[Stillinger-Weber (force field)] Zn4STe3 (P3m1): volume per atom = 26.1 Å3/atom